Simulation summary

* hydroxylated monoclinic HfO2(-111) with 2.3 terminal OH, 2.3 bridging OH and 2.3 H2O per nm², reaction O-H* + AlMe3 → O-AlMe2* + CH4 (first ligand exchange), surface cell area 1.31 nm²: r2SCAN+rVV10 Bader charge of the reacting H atom at the transition state 0.46 e, Bader charge of the reacting Al atom at the transition state 2.44 e, Bader charge of the reacting C atom at the transition state -0.67 e
* β-Si3N4(0001) with 6.0 NH2 and 6.0 NH per nm², reaction Al-N-H* + SiH2Cl2 → Al-N-SiH2Cl* + HCl (next cycle's ligand exchange; following N-H* + AlMe3 → N-AlMe2* + CH4 and then N-AlMe2* + NH3 → N-AlMe(NH2)* + CH4 and then N-AlMe(NH2)* + NH3 → N-Al(NH2)2* + CH4; the grafted Al is bonded to one N and two NH2 of the surface), 1.50 nm² cell: r2SCAN+rVV10 (remark: charges from the smooth valence density) Bader charge of the reacting H atom at the transition state 0.55 e, Bader charge of the reacting Si atom at the transition state 2.78 e, Bader charge of the reacting Cl atom at the transition state -0.77 e